Within DFT-r2SCAN, Lu$_{3}$Sc$_{3}$P$_{2}$As$_{3}$Sb [Cm, #8] (remark: doubtful: it includes the strain energy of another functional's geometry) is found to have an energy of formation of -1.55 eV per atom.
černýite (CCdTS) was studied in DFT-HSE06, where its energy of formation equals -0.52 eV per atom.
Within optB88-vdW, MgSc$_{2}$Te$_{4}$ [R$\bar{3}$m, #166] is found to have an energy of formation of -1.18 eV per atom.
Within DFT-PBEsol, Ca5Ga4Sn [P4/mmm] is found to have an energy of formation of -0.49 eV per atom.